Computed values

With PBEsol at r2SCAN's lattice, we obtain for a nearest-neighbor F_O–v_O pair in zinc oxide (charge +1, Cs symmetry) a mean distance from F to 3 Zn neighbours (for the defect's F) of 2.150 Å.